Simulation summary

| formula | symmetry | method | result | lab value |
|---|---|---|---|---|
| CuPt-ordered Ga2PAs | R3m | HSE06 | calculated minimum direct band gap 1.585 eV | GaP0.5As0.5 (alloy, F-43m): smallest direct gap 2.04 eV (polycrystal, 1e+17 carriers per cm³, 300 K, electroreflectance) |
| perovskite CMgNi3 | - | r²SCAN | average volume per atom 10.8 Å³/atom | - |